DFT results

Compound & System & Theory & Remark & Result \\
\hline
Si & substitutional platinum dopant, charge-state-specific ground-state geometry & r²SCAN & the spin is unsure & ΔV_rel (q = -1, EF = EV) -1.8 Å^3; relaxation volume ΔV_rel of the -1 charge state, Fermi energy at the conduction band edge 1.1 Å^3; minimum dE_f/dε over defect orientations for biaxial tensile strain in the (001) plane, q = -1, EF at the VBM -104 meV/%; maximum dE_f/dε over defect orientations for biaxial tensile strain in the (001) plane, q = -1, EF at the VBM 73 meV/%; strain derivative of the defect formation energy for uniaxial stress along [110] (tensile strain positive), charge state -1, EF at the VBM, minimum over defect orientations -95 meV/%; maximum strain derivative of the defect formation energy over orientations, uniaxial tension along [110], charge state -1, Fermi level at the VBM 34 meV/% \\
3C-SiC & zinc dopant on a silicon site, [defect] = 1×10²⁰ cm⁻³, q = -2, ignoring scattering from mobile carriers & PBEsol (partly with r²SCAN force constants) + T-matrix and Boltzmann transport & the same calculation in r2SCAN missed its lab check on dopants that give free carriers; the defect's scattering is probably a little low; may not be converged in the phonon mesh & lattice thermal conductivity κL at 200 K 333 W/mK; lattice thermal conductivity κL at 400 K 170 W/mK; lattice thermal conductivity κL at 600 K 119 W/mK \\